First-principles data

## reaction TaNI* → TaN* + I* on N-terminated ε-TaN(10-11)
rev-vdW-DF2 results
Ta-I separation at the saddle point for the dissociating bond: 3.04 angstrom
TS imaginary mode frequency with a frozen slab (absolute value): 9 cm⁻¹
Bader charge on the adsorbate in the transition state (net): -0.94 e
zero-point energy correction to the forward activation energy: -0.01 eV